Calculated properties

crystal  symmetry  theory  lowest optical-branch frequency at the BZ center (negative for an imaginary mode) [cm⁻¹]
ZrSi₅C₆  P3m1  PET-OMAD-S (machine-learned potential)  -83.31